Calculated properties

SrAsO3 (space group C2/m) by LAK (remark: doubtful: it includes the strain energy of another functional's geometry) → formation energy -2.07 eV per atom
Hf₃ZrNi₄Au₂ (space group Amm2) by PET-OMat-S (machine-learned potential) → formation energy -0.59 eV per atom
BaSrTiRuO₆ (space group F-43m) by r2SCAN+D3(BJ)-ATM → formation energy -2.78 eV per atom
Y2C (space group P-3m1) by MS-B86bl (remark: doubtful: it includes the strain energy of another functional's geometry) → formation energy -0.35 eV per atom
In₃GaAs₂SbP (space group C2) by DFT-PBEsol → formation energy -0.16 eV per atom
ScRu2Ge2 (space group I4/mmm) by r2SCAN+rVV10 → formation energy -0.55 eV per atom
Ge₂SSe₃ (space group Cm) by DFT-r2SCAN (remark: doubtful: it includes the strain energy of another functional's geometry) → formation energy -0.30 eV per atom
HfZr₂S₆ (space group P-31m) by SCAN+rVV10 → formation energy -1.84 eV per atom
TiV2Se6 (space group C2/m), sheet, 1 layer by r2SCAN+D3(BJ) (remark: doubtful: it includes the strain energy of another functional's geometry) → formation energy -0.90 eV per atom
KPbP (space group P63mc) by MS-PBEl (remark: doubtful: it includes the strain energy of another functional's geometry) → formation energy -0.26 eV per atom
PtGe₂ (platinum digermanide) (space group Pnnm) by WC (remark: doubtful: it includes the strain energy of another functional's geometry) → formation energy -0.33 eV per atom
CoPd₄Ni₃ (space group P3m1) by DFT-PBEsol → formation energy 0.09 eV per atom
CuAgZnSiS₄ (space group Pc) by DFT-HSE06 → formation energy -0.64 eV per atom
TaV₅C₄ (space group C2/m) by DFT-PBEsol → formation energy -0.53 eV per atom
Sr₂Cd₂P₃ (space group C2/m) by PBEsol+D3(BJ) (remark: doubtful: it includes the strain energy of another functional's geometry) → formation energy -0.78 eV per atom
Mg6PtGa2 (space group P-62m) by BEEF-vdW (remark: doubtful: it includes the strain energy of another functional's geometry) → formation energy -0.32 eV per atom